DFT results

AcPtSn (space group P-62m) by linear response in PBEsol -> electron-phonon coupling λ 0.23
orthorhombic NaNH2 (space group Pmmn) by r²SCAN+D3 -> density 1.56 g/cm³, energy above competing phases 6 meV/atom; vs observed: NaNH2 (Fddd): density = 1.4 g/cm³
orthorhombic CrSeBr (space group Amm2) by r²SCAN+rVV10 -> density 5.05 g/cm³, energy above competing phases 14 meV/atom, cohesive energy 3.58 eV/atom
cubic LaRhSe (space group F-43m) by r²SCAN+rVV10 -> static dielectric constant 22.0